We ran r2SCAN+D4 on Ag<sub>3</sub>AsS<sub>4</sub> (Pmn2<sub>1</sub>) (biaxially strained by +2% in the (100) plane) and found that its calculated minimum vertical band gap is 0.821 eV.

When C<sub>22</sub>H<sub>24</sub>S<sub>2</sub> (P-1) (under 0.5 GPa pressure) is calculated with r2SCAN+D3(BJ), the calculated minimum vertical band gap is 2.766 eV.

We ran HSE06 on Sc<sub>3</sub>InO<sub>6</sub> (R3) (with the lattice vectors of Sc<sub>3</sub>VO<sub>6</sub>) and found that its calculated minimum vertical band gap is 6.022 eV and its median optical excitation energy is 10.04 eV.

We ran HSE06+D3(BJ) on C<sub>3</sub>Br<sub>3</sub>N<sub>3</sub> (C2/c) and found that its calculated minimum vertical band gap is 4.809 eV, its direction-averaged hole mass m<sub>h</sub> (harmonic mean) is 3.575 m_e, its VRH shear modulus G is 5.78 GPa, its VRH Young's modulus is 14.85 GPa and its Poisson's ratio (Hill) is 0.285.

When B<sub>4</sub>P<sub>3</sub>As (Amm2) is calculated with HSE06, the calculated minimum vertical band gap is 1.982 eV.

We ran GW (G₀W₀@r2SCAN) on Sr<sub>2</sub>NiPdSe<sub>4</sub> (C2/m) and found that its calculated minimum vertical band gap is 0.484 eV.

When epsilon-Bi2O3 (Pccn) (-1.2% biaxial strain in the (001) plane) is calculated with HSE12, the calculated minimum vertical band gap is 3.544 eV. When unstrained Bi2O3 (β, tetragonal, P-421c) is measured, the band gap is 2.58 eV.

When Pb3CdSe4 (I4/mmm) is calculated with vdW-DF-cx (remark: doubtful: the gap is so narrow that the bands may be crossed or inverted), the calculated minimum vertical band gap is 0.438 eV.